Computed values

[HSE06 ΔSCF on r2SCAN+rVV10 geometries] hydroxylated monoclinic HfO2(001), with 7.6 bridging OH per nm², Cl atom (in Cl4Ta; bonded to Ta; accepting an H bond from O) of the adsorbed product of the step O-H* + TaCl5 → O-TaCl4* + HCl, coverage 0.95 per nm² (remark: its lab check passed, but had no case like this; the product may have lower forms): Cl 2p3/2 BE (vs. E_vac of the adsorbate-free surface, one-point calibration to experiment) = 203.27 eV
[r2SCAN ΔSCF on r2SCAN+rVV10 geometries] hydroxyl-terminated wurtzite ZnO(0001) with bridging OH at a surface density of 5.6 nm⁻², Cl atom (in Cl3Zr; bonded to Zr) of the adsorbed product of the step O-H* + ZrCl4 → O-ZrCl3* + HCl, areal coverage of 0.92 per square nanometer (remark: its lab check passed, but had no case like this; the slab has an unscreened polarization field; the slab's own field lowers the top's lines by roughly 0.2 eV against the substrate's; the product may have lower forms): Cl 2p3/2 BE (vs. E_vac of the adsorbate-free surface, one-point calibration to experiment) = 201.82 eV